Computed values

Task: estimate the HSE06 result for B4NP2As [P3m1] (at 2.5 GPa).
Answer: theoretical lowest direct bandgap 0.618 eV

Q: What does DSH give for C18H8N4O2 [C2/m] (at 2 GPa)?
A: The theoretical lowest direct bandgap is 3.326 eV.